First-principles data

hexagonal WN(10-10) grown on anti-bixbyite Mg3P2(110)
functional: r2SCAN+rVV10
remark: this method failed a lab check: work of separation
work of separation: 1.19 J/m²